DFT results

1. alpha-aluminum(III) oxide [R-3c], Si dopant on an Al site (SiAl), charge 0, spin 1/2, about C3 symmetry, nucleus: Al with 6 O at 1.84 to 1.98 Å, 3.37 Å from the atom with the most spin, mean of 3 alike: hybrid DFT (HSE06) (remark: this charge is never the stable one) ²⁷Al quadrupolar coupling constant 2.64 MHz, EFG asymmetry parameter η 0.19, Voronoi atomic spin population ρ 0.004 electrons, atomic s spin population ρs (PAW sphere) 0.001 electrons, p-orbital spin population in the atom's PAW sphere 0.001 electrons, integrated d spin density inside the atomic PAW sphere 0.001 electrons
2. 2H-aluminium nitride, Al-site vacancy (VAl), charge -1, spin 1, about Cs symmetry, nucleus: Al with 4 N at 1.86 to 1.90 Å, 1.89 Å from the atom with the most spin: hybrid DFT (HSE06) ²⁷Al quadrupolar coupling constant -4.63 MHz, EFG asymmetry parameter η 0.76, Voronoi atomic spin population ρ 0.003 electrons, atomic s spin population ρs (PAW sphere) -0.003 electrons, p-orbital spin population in the atom's PAW sphere -0.005 electrons, integrated d spin density inside the atomic PAW sphere 0.004 electrons